Calculated properties

- an isolated pair of neutral Mg and S atoms, lowest electronic state found, head-on collision, by centre-of-mass energy: scalar-relativistic r2SCAN (remark: not checked against measurements) distance of closest approach at 1000 eV 0.388 Å, distance of closest approach at 3000 eV 0.2364 Å
- isolated neutral Sb–Au diatomic system, lowest electronic state found, head-on collision, vs. center-of-mass energy: scalar-relativistic ωB97M-V (remark: not checked against measurements) distance of closest approach at 1000 eV 0.767 Å, distance of closest approach at 3000 eV 0.564 Å